Simulation summary

| Formula | Case | Theory | Remark | Barrier for the forward reaction [eV] | Ea,rev [eV] | Reaction energy, ΔE [eV] |
|---|---|---|---|---|---|---|
| dangling-bond center P2O≡In• near the interface between Al₂O₃ and an In-terminated InP(001) substrate | 0.5 Å into the InP from interface 1, the upper cation-terminated (001) face of InP against Al2O3, total charge 0, reaction: In-H → bare In + H in a nearby bond | RPBE | one path at one site in one model; the bonds that change differ from those named; not checked against measurements | 1.27 | 0.53 | 0.74 |